DFT results

compound & space group & case & method & result \\
\hline
SrNi4Ga2 (101) surface & #140 & 13.1 Å slab & DFT (r2SCAN) & specific surface energy 1.30 J m⁻² \\
Y2Sc2GeBiTe2 & #10 & - & DFT (PBEsol) & isotropic aggregate V_P 4.285 km/s; aggregate shear-wave velocity V_S 2.460 km/s; θ_D from the mean sound velocity 273.9 K \\